Simulation summary

Within HISS, an O dangling bond (backed by three Hf) with F in place of the O near the interface of amorphous HfO2 on monolayer MoS2 (2.0 Å into the amorphous HfO2 from interface 1) (remark: one site in one model; shallow levels aren't counted) is found to have a stable net charge for a Fermi energy anywhere between the band edges of the MoS<sub>2</sub> monolayer of 0.00 e. A substitutional cobalt impurity at the zinc site in cubic Te1 Zn1 (F-43m) (N↑ − N↓ equivalent to 3 μB at q = 0 and 2 μB at q = -1) was studied in HSE06 (remark: such values missed their lab check), where its Franck–Condon shift d<sub>FC</sub> in charge state 0, from the geometry of charge state -1 equals 0.17 eV, its electron–phonon coupling strength (Huang–Rhys factor) in charge state 0, from the geometry of charge state -1 equals 13, its effective harmonic phonon energy of the q = 0 potential energy curve in the 0/-1 configuration coordinate diagram equals 12 meV, its Franck–Condon shift d<sub>FC</sub> in charge state -1, from the geometry of charge state 0 equals 0.16 eV, its electron–phonon coupling strength (Huang–Rhys factor) in charge state -1, from the geometry of charge state 0 equals 12 and its effective harmonic phonon energy of the q = -1 potential energy curve in the 0/-1 configuration coordinate diagram equals 11 meV. Within HSE06 ΔSCF on r2SCAN+rVV10 geometries, an N atom (in C4H13HfN2O; bonded to 2 C and Hf) of the adsorbed product of the step O-Hf(NMe2)3* + H2O → O-Hf(NMe2)2(OH)* + HNMe2 (earlier: Hf(NMe2)4 binds at O-H and loses NMe2 as HNMe2) on amorphous HfO<sub>2</sub> bearing 6.7 OH groups per square nanometer (adsorbed at a surface density of 0.84 × 10¹⁴ per cm²) (remark: its lab check passed, but had no case like this; one small patch, and a learned potential made the glass; the product may have lower forms) is found to have an E<sub>B</sub>(N 1s) (adsorbate-free surface E<sub>vac</sub> = 0, calibrated to one experimental line) of 402.45 eV. Ti in place of Sc at the Al<sub>3</sub>Sc(111)/2L graphene coincidence interface (solute replacing Sc at its most open site, area per solute 0.87 nm², 3:16 surface unit-cell matching, misorientation 30°, graphene ε = 1.8% / 1.8%) was studied in r2SCAN+rVV10 (remark: not checked against measurements; an idealized interface, with no sites tried inside the graphene), where its solute segregation energy, referenced to a substitutional site in bulk Al<sub>3</sub>Sc (negative values favour segregation) equals -0.22 eV. the reaction CH3CH2CH2CH3* → CH3CH2CH2CH2* + H* on Al/Ru-terminated RuAl(110) was studied in harmonic transition-state theory on r2SCAN+rVV10//rev-vdW-DF2 (remark: the same calculation in rev-vdW-DF2 missed its lab check on barriers; the slab's lower magnetic state isn't used), where its log10 of the forward rate constant in s⁻¹ at 200 °C equals 6.8, its log10 of the forward rate constant in s⁻¹ at 300 °C equals 7.7, its log10 of the forward rate constant in s⁻¹ at 400 °C equals 8.4, its log10 k<sub>b</sub> (s⁻¹ per site, unit coverages) at 300 °C equals 4.5 and its reactive sticking coefficient at 300 °C (log10) equals -1.7. A Ga atom (bonded to 4 O; to 5 O without the defect; 2.78 Å from the defect) at interstitial H (charge -1; as a hydroxyl; nearest metals Ga at 2.4 Å, Ga at 2.4 Å, Ga at 2.5 Å, In at 2.6 Å and Ga at 2.8 Å) in amorphous In-Ga-Zn oxide (In:Ga:Zn = 1:4:1) was studied in r²SCAN (remark: such values missed their lab check; a learned potential made the glass; metals trap two of the electrons, and in HSE06 such forms are almost never as stable as charge +1; includes a lasting rearrangement of the glass), where its ⁷¹Ga C_Q equals -22.2 MHz and its EFG tensor asymmetry equals 0.74. The (430) surface of Rh (Fm-3m) (unreconstructed, vicinal to (110)) was studied in r2SCAN+rVV10 on rescaled PBEsol geometries (remark: not checked against measurements; run without spin, though a magnetic state lies lower), where its electron work function equals 4.6 eV. As measured, Rh (Fm-3m) has a work function of 4.65 eV. the gas-phase dissociation MnEt(CO)4 → Mn(CO)4 + C2H5 was studied in PBE0-D3(BJ)//ωB97X-D3(BJ) (remark: not checked against measurements; a ground state's spin is unsure), where its bond strength (BDE, 0 K) equals 2.39 eV. A surface Si atom (bonded to H and 2 Si, and to O of the adsorbate; 0.1 Å above the adsorbate-free surface's top heavy atom) beside reacted MoOCl4 (split into Cl4Mo (on H) and O (on Si)) on Si(100)-(2×1), with one H on each dimer atom (coverage 0.85 per nm²) was studied in r2SCAN+rVV10 (remark: other products may be lower), where its d(Si–H) equals 1.49 Å, its interatomic distance between bonded Si atoms equals 2.35 Å and its length of the Si-O bond to the adsorbed species equals 1.66 Å. SiH<sub>4</sub>(ads) → SiH<sub>3</sub>(ads) + H(ads) on Ru(0001) at a Cl precoverage of 6.9 nm⁻² (surface cell area 1.02 nm²) was studied in rev-vdW-DF2, where its d(Si–H) at the transition state for the bond being cleaved equals 2.13 Å, its imaginary frequency of the transition state (magnitude, rigid slab) equals 323 1/cm, its net Bader charge of the adsorbate at the transition state equals 0.25 e and its ZPE(TS) − ZPE(reactant state) equals -0.03 eV. An O atom (bonded to C and Si; one of 2 alike) of intact adsorbed Si(OMe)4 on pristine copper (111) substrate (adsorbed at a surface density of 1.14 × 10¹⁴ per cm²) was studied in RPBE ΔSCF on r2SCAN+rVV10 geometries (remark: its lab check passed, but had no case like this; the hole is probably overscreened in this small cell), where its O 1s binding energy (referenced to the Fermi level, calibrated to one measured line) equals 533.14 eV. Ti-site Zn in amorphous TiB<sub>2</sub> (sample mean, one value per site) was studied in PBEsol on r2SCAN geometries (remark: not checked against measurements; a learned potential made the glass; sites were chosen for an easy hop of the host's atom), where its hopping barrier to a neighbouring vacant Ti site equals 0.69 eV. Within LAK on r2SCAN geometries, an O atom (bonded to 1 In, 1 Ga and 1 Zn; 1.76 Å from the defect) at interstitial H (charge +1; as a hydroxyl; nearest metals Ga at 2.3 Å, In at 2.5 Å, Zn at 2.5 Å, In at 2.8 Å and In at 3.4 Å) in a-InGaZnO<sub>4</sub> (remark: such values missed their lab check; a learned potential made the glass; includes a lasting rearrangement of the glass) is found to have a ¹⁷O quadrupolar coupling constant C_Q of 3.70 MHz. The reaction O-Cu(dmap)* + H2 → O-CuH* + Hdmap (co-reactant's ligand exchange; following O-H* + Cu(dmap)2 → O-Cu(dmap)* + Hdmap; the grafted Cu is bonded to one O and one OH of the surface; dmap = 1-dimethylamino-2-propoxo) on hydroxylated α-cristobalite SiO<sub>2</sub>(101) with 4.9 single silanols per nm² (1.63 nm² surface cell) was studied in transition-state theory on ωB97M-V//r2SCAN+rVV10 with a CCSD(T) cluster correction (remark: r2SCAN+rVV10 missed its lab check on barriers; the products lie above the transition state; the reference surface relaxed to a lower form), where its log10(rate/s⁻¹) per free site from the gas at 1 Torr, 100 °C equals -13.9, its log10(rate/s⁻¹) per free site from the gas at 1 Torr, 200 °C equals -10.1, its log10(rate/s⁻¹) per free site from the gas at 1 Torr, 300 °C equals -7.6 and its log10(rate/s⁻¹) per free site from the gas at 1 Torr, 400 °C equals -5.9. Within HSE06 on r2SCAN geometries, an O atom (bonded to 1 In and 3 Zn at 1.93 to 2.23 Å) in indium zinc oxide (amorphous, 1 In per 2 Zn) (pristine, quenched model 4) (remark: such values missed their lab check; a learned potential made the glass) is found to have a ¹⁷O quadrupolar coupling constant C_Q of 2.71 MHz. zinc-doped GaP (F-43m) with a dopant concentration of 3.9×10²⁰ atoms/cm³ (1.56% of the gallium replaced) (neutral dopants in a periodic supercell, undoped r2SCAN lattice parameters, without SOC) was studied in TASK on r2SCAN geometries (remark: not checked against measurements), where its height of the valence-band maximum (VBM) above the Fermi energy equals 0.142 eV and its E<sub>CBM</sub> − E<sub>F</sub> equals 2.477 eV. the post-reaction complex of the gas-phase protolysis Hf(CH<sub>3</sub>O)<sub>3</sub>F + HF → Hf(CH<sub>3</sub>O)<sub>2</sub>F<sub>2</sub> + CH<sub>3</sub>OH (S = 0) was studied in PBE0-D3(BJ)//ωB97X-D3(BJ) (remark: not checked against measurements), where its enthalpy relative to the separated reactants at 298 K equals -103.3 kJ/mol. the solution-phase oxidation by HO<sub>2</sub>⁻ of the Si–Si linkage in SiH(SiH<sub>3</sub>)<sub>2</sub>–SiH<sub>3</sub> (a cluster mimicking silicon, with water as solvent) (pathway other than the lowest located, oxidation via two or more elementary steps, 2 additional waters treated explicitly, 1 molar etchant) was studied in ωB97M-V/C-PCM//B3LYP-D4 (remark: this method missed its lab check), where its ΔG‡(25 °C, largest rise from reactants or any earlier minimum) equals 50.5 kJ/mol. Within r2SCAN+rVV10, a short-circuited capacitor of tetragonal P4mm BaTiO<sub>3</sub> (001) between a SrO-terminated SrRuO<sub>3</sub>(001) bottom electrode and a SrO-terminated SrVO<sub>3</sub>(001) top electrode (17 cation planes thick, ending in TiO2, cubic perovskite SrRuO3 and cubic perovskite SrVO3 strained to fit the film, abrupt single-domain model, polarized away from the top interface, planes counted from the interface that the polarization points away from) (remark: not checked against measurements) is found to have a mean net Bader charge on the cations of cation layer 7 of 2.30 e, a mean net Bader charge on the cations of cation layer 8 of 1.56 e, a mean net Bader charge on the cations of cation layer 9 of 2.29 e, a mean net Bader charge on the cations of cation layer 10 of 1.56 e, a mean net Bader charge on the cations of cation layer 11 of 2.29 e and a mean net Bader charge on the cations of cation layer 12 of 1.56 e. Within RPBE, N diffusion in fcc Au (bulk) (remark: the same calculation in r2SCAN missed its lab check) is found to have a N interstitial migration energy barrier of 0.66 eV. An In atom (bonded to 5 O; to 6 O without the defect; 2.56 Å from the defect) at an O vacancy (charge +2; the missing O was bonded to 3 In and 1 Ga; nearest metals In at 1.9 Å, In at 2.2 Å, Ga at 2.4 Å, In at 2.6 Å and In at 3.3 Å) in indium gallium oxide (amorphous, 3 In per 1 Ga) was studied in HSE06 on r2SCAN geometries (remark: such values missed their lab check, which had only other elements; a learned potential made the glass; the sign means little, as η is near 1), where its ¹¹⁵In C_Q equals -178 MHz. Within HSE06 ΔSCF on r2SCAN+rVV10 geometries, a surface Y atom (bonded to 5 O, and to Cl of the adsorbate; 1.5 Å below the adsorbate-free surface's top heavy atom; one of 3 alike) beside reacted SiMe3Cl (split into C3H9Si (on O) and Cl (on Y)) on hydroxylated bixbyite Y2O3(111), with 3.1 bridging OH per nm² (coverage 0.52 per nm²) (remark: its lab check passed, but had no case like this; other products may be lower; less sure for a transition metal in a compound) is found to have a binding energy offset of the yttrium 3d5/2 photoemission peak from the substrate's own peak of 0.49 eV. Ga–N bond cleavage in GaCl<sub>2</sub>(H<sub>2</sub>O)-NHGa(OH)<sub>2</sub>(H<sub>2</sub>O) (a cluster model of GaN) by HF in aqueous solution (explicit solvation by 3 further H2O, 1 mol dm⁻³ etchant, mechanism in which the metal first coordinates the new ligand) was studied in PBE0-D3(BJ)/SMD//B3LYP-D4 (remark: this method missed its lab check; includes the metal's uptake of water; the metal may hold too few waters; forms with a further bridge, which can be much lower, were left out), where its Gibbs free energy of the reactant complex relative to the separated reactants at 25 °C equals -3.8 kJ/mol, its Gibbs free energy change at 25 °C from the separated reactants to transition state 1 (Ga-F bond-forming step) equals 24.6 kJ/mol, its ΔG(separated reactants → intermediate) at 25 °C, with the bond still intact and a new ligand other than water on the metal equals -19.7 kJ/mol, its free energy of the second transition state (Ga–N bond breaking) relative to the isolated reactants at 25 °C equals 44.5 kJ/mol and its free energy of the product complex with respect to the isolated reactants at 25 °C equals -38.2 kJ/mol. the reaction Mo(N(CH3)2)* → Mo* + N(CH3)2* on Mo/Si-terminated tetragonal MoSi2(110) was studied in RPBE//rev-vdW-DF2, where its intrinsic activation energy of the surface step, from the adsorbed reactant equals 1.30 eV.